{"compound": "oxygen atom transfer from the adsorbed CH(O)CHCHCHCH ring to the Ru(101̄1) surface to leave adsorbed Cp", "method": "RPBE//rev-vdW-DF2", "remark": "not checked against measurements", "reaction energy at infinite separation of the adsorbed species [eV]": -1.20}